First-principles data

Calculations on orthorhombic La2BiSbO4Te2 in Amm2, #38 with MS-PBEl yield a mean atomic volume of 21.0 Å^3/atom.
Calculations on cubic LiHfRhGe in F-43m, #216 with RPA@r2SCAN (remark: doubtful: it includes the strain energy of another functional's geometry) yield a heat of formation of -0.74 eV atom⁻¹.